Computed values

r2SCAN gives a substitutional manganese impurity at the vanadium site (Mn_V) in L10 VRh (1 in 16) a density of states N(E) averaged over approximately E_F ± 0.4 eV of 0.946 states/eV per atom.
r2SCAN predicts that a substitutional gallium impurity at the nickel site (Ga_Ni) (site 4 of 4) in rhombohedral Fe3CoNi4 [R3m] (25% Ga) has a density of states N(E) averaged over approximately E_F ± 0.4 eV of 0.818 states/eV per atom, a spin polarization around the Fermi energy of -61.66 %, a net spin magnetisation per cell of 11.99 Bohr magnetons and a highest spin magnetic moment among all atomic sites of 2.984 Bohr magnetons.
HSE06 gives a substitutional platinum impurity at the manganese site (Pt_Mn) in orthorhombic MnAl6 (1 in 6) a density of states N(E) averaged over approximately E_F ± 0.4 eV of 0.223 states/eV per atom.
BEEF-vdW gives orthorhombic Ba5Au2Ga [Fmmm] a density of states N(E) averaged over approximately E_F ± 0.4 eV of 1.047 states/eV per atom.
N12 gives a substitutional cesium impurity at the barium site (Cs_Ba) in monoclinic BaCa2Mg [C2/m] (1 in 8) a density of states N(E) averaged over approximately E_F ± 0.4 eV of 1.165 states/eV per atom.
HSE06 gives a neutral vacant gold site (Va_Au) (site 2 of 3) in tetragonal Ca2Au4Ga3Sn [P-4m2] (30-atom cell) a density of states N(E) averaged over approximately E_F ± 0.4 eV of 0.349 states/eV per atom.
PBEsol predicts that neutral palladium on the gallium site (Pd_Ga) in tetragonal Pd6CuGa [P4/mmm] (32-atom cell) has a density of states N(E) averaged over approximately E_F ± 0.4 eV of 0.937 states/eV per atom.
r2SCAN gives orthorhombic TaAuZn2 [Cmmm] a density of states N(E) averaged over approximately E_F ± 0.4 eV of 0.347 states/eV per atom, a polycrystalline shear modulus in the Voigt-Reuss-Hill approximation of 53.22 GPa, a VRH Young's modulus of 143.1 GPa, a Poisson's ratio (Voigt–Reuss–Hill average) of 0.344, a polycrystalline longitudinal sound velocity of 4.083 km s⁻¹ and an isotropic aggregate V_S of 1.989 km s⁻¹.
MS1 gives Mo substituting for Cr (site 5 of 5) in Ta3Cr5N4 [P4mm] (20% Mo) (remark: doubtful) a density of states N(E) averaged over approximately E_F ± 0.4 eV of 0.426 states/eV per atom, a spin polarization around the Fermi energy of 3.20 %, a net spin magnetisation per cell of 3.93 Bohr magnetons and a highest spin magnetic moment among all atomic sites of 2.626 Bohr magnetons.
PBEsol predicts that a neutral vacant manganese site (Va_Mn) in tetragonal ScMnPt2 [P4/mmm] (32-atom cell) has a density of states N(E) averaged over approximately E_F ± 0.4 eV of 0.471 states/eV per atom, a spin polarization around the Fermi energy of -69.41 %, a net spin magnetisation per cell of 27.72 Bohr magnetons and a highest spin magnetic moment among all atomic sites of 3.829 Bohr magnetons.
r2SCAN+SOC gives hexagonal Sr3RhN3 [P63/m] a density of states N(E) averaged over approximately E_F ± 0.4 eV of 0.561 states/eV per atom.
PBEsol predicts that a substitutional zirconium impurity at the tungsten site (Zr_W) (site 2 of 2) in monoclinic W2Mo7Pt3 [Pm] (1 in 4) has a density of states N(E) averaged over approximately E_F ± 0.4 eV of 0.867 states/eV per atom.
LDA gives a substitutional bismuth impurity at the tin site (Bi_Sn) in hexagonal Ni3Sn [P63/mmc] (1 in 6) (remark: doubtful: the average over energy may be far from the value at the Fermi level itself, and can even change the other way) a density of states N(E) averaged over approximately E_F ± 0.4 eV of 0.860 states/eV per atom.
rVV10 gives triclinic BiTeSe4 [P-1] a density of states N(E) averaged over approximately E_F ± 0.4 eV of 0.568 states/eV per atom.
optB88-vdW gives a substitutional iron impurity at the silicon site (Fe_Si) in orthorhombic Ru2Si [Pnma] (1 in 8) a density of states N(E) averaged over approximately E_F ± 0.4 eV of 0.801 states/eV per atom.
r2SCAN predicts that cubic gallium selenide [Fm-3m] (remark: doubtful) has a density of states N(E) averaged over approximately E_F ± 0.4 eV of 0.346 states/eV per atom.
WC predicts that a substitutional aluminum impurity at the magnesium site (Al_Mg) (next to 6 Ga and 6 Mg) in hexagonal Mg2Ga [P-62m] (1 in 24) has a density of states N(E) averaged over approximately E_F ± 0.4 eV of 0.409 states/eV per atom.
r2SCAN predicts that Pb substituting for Cr (4-fold site) in Cr23C6 [Fm-3m] (1 in 23) has a density of states N(E) averaged over approximately E_F ± 0.4 eV of 0.837 states/eV per atom.
WC gives In3AlPSb3 [R3m] a density of states N(E) averaged over approximately E_F ± 0.4 eV of 0.068 states/eV per atom.
optB86b-vdW gives a neutral Si-on-Ge antisite in Zr2Ti2GeSi [P4mm] (24-atom cell) a density of states N(E) averaged over approximately E_F ± 0.4 eV of 0.850 states/eV per atom.
HSE06 gives a substitutional arsenic impurity at the selenium site (As_Se) in monoclinic Nb3WSeTe7 [Cm] (1 in 4) (remark: doubtful: the cells may differ in a second way, such as a distortion that only some of them made, so their differences needn't come from the stated change) a density of states N(E) averaged over approximately E_F ± 0.4 eV of 0.486 states/eV per atom.
BLYP predicts that neutral ruthenium on the iridium site (Ru_Ir) in tetragonal Hf3Ru2Ir [P4/mmm] (24-atom cell) has a density of states N(E) averaged over approximately E_F ± 0.4 eV of 0.556 states/eV per atom.
rMS-RPBEl predicts that a neutral vacant nickel site (Va_Ni) in cubic Ni3Bi2Se2 [I213] (28-atom cell) has a density of states N(E) averaged over approximately E_F ± 0.4 eV of 0.349 states/eV per atom.
HSE06 predicts that tetragonal HfPt2Pb [P4/mmm] has a density of states N(E) averaged over approximately E_F ± 0.4 eV of 0.483 states/eV per atom.
r2SCAN predicts that rock-salt HfN [Fm-3m] has a density of states N(E) averaged over approximately E_F ± 0.4 eV of 0.284 states/eV per atom.
r2SCAN gives Zr2Ti2NbN5 [R-3m] a density of states N(E) averaged over approximately E_F ± 0.4 eV of 0.399 states/eV per atom.
r2SCAN gives a substitutional iron impurity at the iridium site (Fe_Ir) in trigonal ZrIrP [P31m] (1 in 9) a density of states N(E) averaged over approximately E_F ± 0.4 eV of 0.460 states/eV per atom, a spin polarization around the Fermi energy of -0.40 %, a net spin magnetisation per cell of 2.946 Bohr magnetons and a highest spin magnetic moment among all atomic sites of 2.234 Bohr magnetons.
r2SCAN+SOC gives neutral scandium on the palladium site (Sc_Pd) (next to 8 Pd and 4 Sc) in tetragonal LaScPd6 [P4/mmm] (32-atom cell) a density of states N(E) averaged over approximately E_F ± 0.4 eV of 0.229 states/eV per atom.
r2SCAN gives Mo substituting for Co in Co2ZrSi2 [I4/mmm] (1 in 10) a density of states N(E) averaged over approximately E_F ± 0.4 eV of 0.596 states/eV per atom.
mTASK gives trigonal ordered Hf0.2Zr0.8Se1.4Te0.6 [P3m1] a density of states N(E) averaged over approximately E_F ± 0.4 eV of 0.119 states/eV per atom.
r2SCAN gives triclinic AlBiS2 [P-1] a density of states N(E) averaged over approximately E_F ± 0.4 eV of 0.108 states/eV per atom.
HSE06 predicts that a substitutional tin impurity at the gallium site (Sn_Ga) in hexagonal HfPtGa [P-62c] (1 in 12) has a density of states N(E) averaged over approximately E_F ± 0.4 eV of 0.207 states/eV per atom.